Q: What does r2SCAN give for lithium metaplumbate (Li2PbO3) (space group #15)?
A: The Frohlich constant for electrons is 1.57, the electron polaron binding energy is 97 meV, the conduction-band polaron mass is 0.49 m0, the valence-band Fröhlich constant is 3.02, the E_b (hole polaron) is 190 meV and the average ħω_LO is 60 meV.

Q: What does r2SCAN+rVV10 and r2SCAN give for AuScTe2 (space group P-421m)?
A: The Frohlich constant for electrons is 0.342, the electron polaron binding energy is 7.7 meV, the conduction-band polaron mass is 0.42 m0, the valence-band Fröhlich constant is 0.283, the E_b (hole polaron) is 6.2 meV and the hole-polaron mass m_pol is 0.31 m0.